Calculated properties

According to r2SCAN+rVV10, the reaction O-H* + PCl3 → O-PCl2* + HCl (first ligand exchange) on α-Al2O3(0001) bearing 15.3 bridging OH per nm² (hydroxylated) (1.37 nm² cell) (remark: this method missed its lab check on barriers) has a ΔE‡ relative to the adsorbed reactants of 0.72 eV, an energy of the activated complex with the isolated reactants taken as zero of 0.13 eV, a reverse activation energy relative to the adsorbed products of 1.26 eV and an effective activation barrier E_eff (maximum height of any state above any preceding state, desorption included) of 0.72 eV.

According to rev-vdW-DF2//r2SCAN+rVV10, the reaction NH2* + aniline → NHPh* + NH3 (surface group's replacement) on (0001) face of β-Si3N4 bearing 6.0 NH2 and 6.0 NH per 100 Å² (1.50 nm² cell) (remark: not checked against measurements) has a ΔE‡ relative to the adsorbed reactants of 2.06 eV, an energy of the activated complex with the isolated reactants taken as zero of 1.54 eV, a reverse activation energy relative to the adsorbed products of 1.54 eV and an effective activation barrier E_eff (maximum height of any state above any preceding state, desorption included) of 2.06 eV.

According to r2SCAN+rVV10, the etch step (*Si)SiCl3 + Br(g) → *Si• + SiBrCl3(g) (Br• breaking the last Si-Si back bond; once the site has reacted with 2 Cl2) on Si(100)-(2×1) surface with every surface dimer terminated by one Cl per atom (1.18 nm² cell) (remark: this method missed its lab check on barriers; a lower path may exist; includes the strain of a crowded layer; semilocal DFT tends to lower or remove radicals' barriers) has a reaction barrier with respect to the adsorbed reactant of 0.56 eV.

According to HSE06-D3(BJ)//r2SCAN+rVV10, the reaction SbH* → Sb* + H* (decomposition of an adsorbed fragment; the group's H moves to a surface Si atom that is two bonds from its site) bridging the two atoms of one dimer (Si and Si) on otherwise uncovered Si0.5Ge0.5(001)-2×1, commensurate with the silicon lattice at −2.0% strain (2.36 nm² cell) (remark: r2SCAN+rVV10 missed its lab check on barriers; one random arrangement of the alloy) has an activation energy E_a of 0.49 eV and a ΔE‡_rev of 0.61 eV.

According to HSE06-D3(BJ)//r2SCAN+rVV10 with a CCSD(T) cluster correction, the etch step (*O)SiF3 + H(g) → *O• + SiHF3(g) (H• breaking the last Si-O back bond, from the Si side; once the site has reacted with 1 HF) on α-quartz SiO2(0001) with 9.7 geminal silanols per nm² (1.44 nm² cell) (remark: this method missed its lab check on barriers; a lower path may exist; semilocal DFT tends to lower or remove radicals' barriers) has a reaction barrier measured from the adsorbed initial state of 2.04 eV, a transition-state energy minus the sum of the isolated reactant energies of 2.04 eV, a reverse activation energy relative to the adsorbed products of 0.24 eV and a ΔE_overall (maximum of later-state minus earlier-state energy, incl. desorption) of 2.19 eV.

At the HSE06-D3(BJ)//r2SCAN+rVV10 with a ωB97M-V cluster correction level, the etch step (*Ge)GeF3 + HF(g) → *GeH + GeF4(g) (HF breaking the last Ge-Ge back bond) on Ge(111) with a monolayer of H (one on each outermost Ge atom) (1.25 nm² cell) (remark: r2SCAN+rVV10 missed its lab check on barriers) shows a reaction barrier measured from the adsorbed initial state of 2.31 eV, a transition-state energy minus the sum of the isolated reactant energies of 1.99 eV and a reverse activation energy relative to the adsorbed products of 1.58 eV.